Calculated properties

r2SCAN+rVV10 gives C8H10Br2CdN6O2 [P-1] a nearest neighbours (Cd–Br) of 2.62 Å. r2SCAN+U gives BaYCuCoO5 [P4mm] a nearest neighbours (Co–O) of 1.78 Å, a nearest neighbours (Cu–O) of 1.94 Å, a nearest neighbours (Y–O) of 2.36 Å and a nearest neighbours (Ba–O) of 2.76 Å. r²SCAN gives Sr2AgGe2 [C2/m] a nearest neighbours (Ge–Ge) of 2.44 Å, a nearest neighbours (Ag–Ge) of 2.68 Å and a nearest neighbours (Sr–Ge) of 3.25 Å. r²SCAN gives rhombohedral Mg4ZnTa3N8 [R-3m] a nearest neighbours (Ta–N) of 2.11 Å, a nearest neighbours (Mg–N) of 2.17 Å and a nearest neighbours (Zn–N) of 2.20 Å. r²SCAN gives cubic YPd4In [F-43m] a nearest neighbours (Pd–Pd) of 2.66 Å, a nearest neighbours (Pd–In) of 3.13 Å and a nearest neighbours (Y–Pd) of 3.13 Å. r²SCAN predicts that HfNi2B4 [Immm] has a nearest neighbours (B–B) of 1.78 Å, a nearest neighbours (Ni–B) of 2.03 Å and a nearest neighbours (Hf–B) of 2.42 Å. r²SCAN gives monoclinic Sc3Cu2Ge4 [C2/m] a nearest neighbours (Cu–Ge) of 2.39 Å, a nearest neighbours (Sc–Cu) of 2.77 Å and a nearest neighbours (Sc–Ge) of 2.78 Å. r2SCAN+rVV10 gives monoclinic Rb3Ac2BiS6 [C2/m] a nearest neighbours (Bi–S) of 2.88 Å, a nearest neighbours (Ac–S) of 2.99 Å and a nearest neighbours (Rb–S) of 3.33 Å.